Calculated properties

compound  space group  case  functional  maximum change in position of a host atom [angstrom]
FeCsS2  Imm2  neutral O interstitial defect, supercell size: 32 atoms  r²SCAN  0.284
Nb  -  neutral Nb self-interstitial, supercell size: 32 atoms  GGA-PBEsol  1.152
InSc5N6  C2/m  neutral N self-interstitial, supercell size: 24 atoms  GGA-PBE  0.368
TaMoS4  P-6m2  neutral Cu interstitial defect, supercell size: 24 atoms  rev-vdW-DF2  0.176